First-principles data

HfTi3 in P4/mmm was studied in PET-OMAD-S (machine-learned potential), where its lowest optical phonon frequency at Γ (imaginary shown as negative) equals 101.3 cm-1.
C11b WSi2 was studied in PET-MAD-S 1.6 (machine-learned potential), where its lowest optical phonon frequency at Γ (imaginary shown as negative) equals 273.7 cm-1.
HgIn in R-3m (+2.4% biaxial strain in (0001), no Poisson relaxation) was studied in r2SCAN (remark: doubtful: the k-mesh, or the interpolation on it, may be too coarse), where its lowest optical phonon frequency at Γ (imaginary shown as negative) equals 57.99 cm-1.
Within PET-MAD-S 1.6 (machine-learned potential), Si in C2/m (under uniaxial strain of +3.6% in the [100] direction) is found to have a lowest optical phonon frequency at Γ (imaginary shown as negative) of 126.0 cm-1.
Within PBE, InAlSb2 in R3m (-1% uniaxial strain along [0001]) is found to have a lowest optical phonon frequency at Γ (imaginary shown as negative) of 39.83 cm-1.
Within LDA, Si4GeC3 in P-43m is found to have a lowest optical phonon frequency at Γ (imaginary shown as negative) of 202.5 cm-1.
InN was studied in SevenNet-l3i5+D3(BJ) (machine-learned potential), where its lowest optical phonon frequency at Γ (imaginary shown as negative) equals 84.71 cm-1.
W2IrPt in Pmm2 was studied in PET-OMat-S (machine-learned potential), where its lowest optical phonon frequency at Γ (imaginary shown as negative) equals 97.57 cm-1.
Within PBE, ordered Mg0.5Zn0.5O in R-3m (-1.5% biaxial strain in (0001), no Poisson relaxation) is found to have a lowest optical phonon frequency at Γ (imaginary shown as negative) of 169.8 cm-1.
Within SevenNet-l3i5 (machine-learned potential), Ca3CdO4 in P4/mmm is found to have a lowest optical phonon frequency at Γ (imaginary shown as negative) of 97.23 cm-1.
Within PBEsol, ordered Al0.25Ga0.75P in P-43m is found to have a lowest optical phonon frequency at Γ (imaginary shown as negative) of 96.39 cm-1.
Within PBE, ZrTe in P-6m2 (+0.75% biaxial strain in the (0001) plane) is found to have a lowest optical phonon frequency at Γ (imaginary shown as negative) of 197.6 cm-1.
Within MACE-MPA-0 (machine-learned potential), HfZrCoP in P21/m is found to have a lowest optical phonon frequency at Γ (imaginary shown as negative) of 87.24 cm-1.
Fe2CoPt in Cmcm was studied in PET-OMat-S (machine-learned potential), where its lowest optical phonon frequency at Γ (imaginary shown as negative) equals 65.42 cm-1.
NaInO2 in R-3m (under biaxial strain of +0.8% in the (0001) plane) was studied in PBE, where its lowest optical phonon frequency at Γ (imaginary shown as negative) equals 136.0 cm-1, its average electronic part of the relative permittivity equals 3.987 and its static refractive index n(0) averaged over directions equals 1.997.
Within PBE, KAuSeO6 in P312 (external pressure of 12 GPa) is found to have a lowest optical phonon frequency at Γ (imaginary shown as negative) of 175.9 cm-1, an average electronic part of the relative permittivity of 5.295 and a static refractive index n(0) averaged over directions of 2.301.
NbOI2 in C2 (-3% axial strain along [001] at fixed cross-section) was studied in MACE-MPA-0+D3(BJ) (machine-learned potential), where its lowest optical phonon frequency at Γ (imaginary shown as negative) equals 43.97 cm-1.
AgAu2Pt in F-43m was studied in RPBE, where its lowest optical phonon frequency at Γ (imaginary shown as negative) equals 81.95 cm-1.
MgCdNF in P3m1 was studied in PBEsol, where its lowest optical phonon frequency at Γ (imaginary shown as negative) equals 66.84 cm-1.
ZnSe in P63mc (fixed ZnS cell) was studied in MACE-MPA-0+D3(BJ) (machine-learned potential), where its lowest optical phonon frequency at Γ (imaginary shown as negative) equals 27.68 cm-1.
Within MACE-MPA-0 (machine-learned potential), HfMoSi4 in F222 is found to have a lowest optical phonon frequency at Γ (imaginary shown as negative) of 123.9 cm-1.
GaAlP2 in P-4m2 (+2% biaxial strain in the (001) plane, other dimensions held) was studied in PBE, where its lowest optical phonon frequency at Γ (imaginary shown as negative) equals 127.0 cm-1, its average electronic part of the relative permittivity equals 9.579 and its static refractive index n(0) averaged over directions equals 3.095.
CdI2-type PtSe2 (external pressure of 1 GPa) was studied in PBE+D3(BJ), where its lowest optical phonon frequency at Γ (imaginary shown as negative) equals 160.0 cm-1.
cubic BP (under biaxial strain of +1.6% in the (001) plane) was studied in PBE, where its lowest optical phonon frequency at Γ (imaginary shown as negative) equals 777.9 cm-1 and its average electronic part of the relative permittivity equals 9.218. As measured, unstrained BP (zinc-blende, F-43m) has an electronic permittivity of 8.2.
Within PET-OMat-S (machine-learned potential), Ga6AlP3As4 in R3m is found to have a lowest optical phonon frequency at Γ (imaginary shown as negative) of 36.28 cm-1.
ordered ZnS0.6Te0.4 in R3m was studied in r2SCAN, where its lowest optical phonon frequency at Γ (imaginary shown as negative) equals 33.79 cm-1.
CoFeF4 in Cmmm was studied in SevenNet-0 (machine-learned potential), where its lowest optical phonon frequency at Γ (imaginary shown as negative) equals 60.86 cm-1.
tetragonal PdO in P42/mmc was studied in SevenNet-0 (machine-learned potential), where its lowest optical phonon frequency at Γ (imaginary shown as negative) equals 108.4 cm-1.
Within MACE-MPA-0 (machine-learned potential), ScHf2TaO8 in I-4 is found to have a lowest optical phonon frequency at Γ (imaginary shown as negative) of 63.98 cm-1.
antifluorite Li2Te in Fm-3m was studied in vdW-DF-C09, where its lowest optical phonon frequency at Γ (imaginary shown as negative) equals 258.3 cm-1.
Within PBEsol, ordered Ge0.75Si0.25 in P3m1 (under biaxial strain of +0.75% in the (0001) plane) is found to have a lowest optical phonon frequency at Γ (imaginary shown as negative) of 49.80 cm-1.
CuTl5Se8 in P-42m was studied in PET-MAD-S 1.6 (machine-learned potential), where its lowest optical phonon frequency at Γ (imaginary shown as negative) equals 32.72 cm-1.